Calculated properties

[DFT-LDA] orthorhombic Pd₄NiAgSn₂ [Pmmm]: theoretical E_gap = 0.00 eV
[rVV10] tetragonal C₈H₃₂N₄O₁₆P₄ [I4̄], under an applied pressure of 4 GPa: theoretical E_gap = 5.44 eV
[HSE06 hybrid DFT] La2Mo4O15 [P21/c], +1% biaxial strain in the (001) plane: theoretical E_gap = 4.74 eV
[HSE06+D3] orthorhombic AlGaS₂Se [Cmc2₁], (010) in-plane biaxial strain of +0.8%: theoretical E_gap = 3.22 eV
[rev-vdW-DF2] rhombohedral stannic sulfide [R3̄m], +1.2% strain applied along the [11̄00] axis: theoretical E_gap = 0.77 eV [experiment: unstrained SnS2 (P-3m1): band gap 2.2 eV (298 K, direct)]
[HSE06 hybrid DFT] tetragonal Ti₂Ru₂CoCuAl₂ [P4̄m2]: theoretical E_gap = 0.00 eV
[DD-r²SCANH] monoclinic Cs₂H₂Te [C2/c], (010) in-plane biaxial strain of +2%: theoretical E_gap = 4.64 eV
[mBEEF] Cu3Au-type PdCu₃, uniaxial [001] strain of +2%, laterally clamped: theoretical E_gap = 0.00 eV [experiment: unstrained PdCu3 (Fm-3m): band gap 0 eV (a metal, no gap)]